Simulation summary

Task: estimate the HSE06 result for MgY2B6 (space group P6/mmm).
Answer: average DOS within approximately ±0.2 eV of the Fermi level 0.193 states/eV per atom, Hill-averaged shear modulus GH 157.3 GPa, Young's modulus E in the Hill approximation 358.3 GPa, C11 409.4 GPa, C12 58.09 GPa and C13 48.83 GPa

Q: What does PBEsol give for AgCd2GaSe2S2 (space group Fmm2)?
A: The conduction-band effective mass is 0.08 mₑ.